Computed values

| compound | space group | theory | result |
|---|---|---|---|
| NaCm(SO4)2 | P-1 | r²SCAN | calculated VBM–CBM gap 4.6 eV |
| Y4PtSe3 | I4/mmm | r²SCAN | resistivity–mean free path product along the worst axis 33.9 ×10⁻¹⁶ Ω m²; current spin polarization 17 % |
| CaSc(BO3)2 | R-3 | r²SCAN | magnetization 0.10 T; spin polarization at EF -100 % |
| Na2CoH5 | P4/mmm | r²SCAN | mean atoms-in-molecules (AIM) basin volume for Na 9.3 Å^3; mean atoms-in-molecules (AIM) basin volume for Co 11.3 Å^3; mean atoms-in-molecules (AIM) basin volume for H 9.9 Å^3 |
| Sc3Mg4Au4 | Immm | r²SCAN | unscreened plasma frequency 3.81 eV; Fermi-surface rms average of vF 4.70 ×10⁵ m/s; ρ0 × λ 18.4 ×10⁻¹⁶ Ω m²; lowest plasma frequency ωp 2.97 eV; maximum Drude plasma frequency 4.83 eV; figure of merit ρλ along the optimal transport axis 11.7 ×10⁻¹⁶ Ω m² |
| Y8Sn5Bi | I-4 | r²SCAN | minimum yttrium–tin bond distance d_min 3.07 Å; minimum yttrium–bismuth bond distance d_min 3.14 Å |
| AuSiTe | C2/m | r2SCAN+rVV10 | reflectance dip wavelength 530 nm; minimum reflectance of the dip 44 % |
| Pt2AsO6 | P42/mnm | r²SCAN | reflectance dip wavelength 510 nm; minimum reflectance of the dip 15 % |